First-principles data

r2SCAN+rVV10 and r2SCAN gives AlSe (aluminum monoselenide) in P6_3mc a peak electromechanical coupling k² of the shear thickness mode of 0.0 %, a thin-film piezo coefficient e31f (max.) of 0.01 C/m2 and a maximum energy harvesting figure of merit of 0 GPa.

r2SCAN and HSE06 predicts that ClCuK4O15V5 in P4 (remark: signs depend on the cell's orientation) has a piezoelectric stress coefficient e14 of -0.01 C/m2, a piezoelectric stress coefficient e15 of 0.13 C/m2, a piezoelectric stress coefficient e31 of 0.05 C/m2 and a piezoelectric stress coefficient e33 of 0.38 C/m2.

r2SCAN and HSE06 gives BaCu2O8V2 in I-42d a thin-film piezo coefficient e31f (max.) of 0.51 C/m2 and a maximum energy harvesting figure of merit of 2.3 GPa.

HSE06 with spin–orbit coupling gives As6Ca5Ga2 in Pbam an intrinsic σ/τ at 600 K of 0.012 ×10¹⁸ per Ω m s and an intrinsic σ/τ at 900 K of 0.19 ×10¹⁸ per Ω m s.